Computed values

| Compound | Space group | Case | Functional | Result |
|---|---|---|---|---|
| YPt2Ni3 | P6/mmm | - | PBEsol | lattice constant a 5.014 Å; lattice constant c 4.131 Å |
| ilmenite-type CaSnO$_3$ | - | Pd$_{Sn}$ defect, 1 out of 8 | r2SCAN | lattice constant a 5.485 Å; lattice constant c 15.27 Å; mean distance from the doped site to its 6 nearest neighbours 2.030 Å; change in volume per atom -0.789 % |
| SrCuGa$_6$ | P4/mmm | - | r2SCAN | lattice constant a 4.381 Å; lattice constant c 7.869 Å; density 6.260 g/cm³; mean distance to the nearest neighbour 2.629 Å; mean distance from Sr to its 16 nearest neighbours 3.379 Å |
| ordered Sc$_{0.875}$In$_{0.125}$N | Pmmm | C$_{N}$ defect (site 2 of 5), 1 out of 16 | r2SCAN | lattice constant a 3.205 Å; lattice constant b 4.530 Å; lattice constant c 12.81 Å; mean distance from the doped site to its 6 nearest neighbours 2.287 Å; change in volume per atom 0.776 % |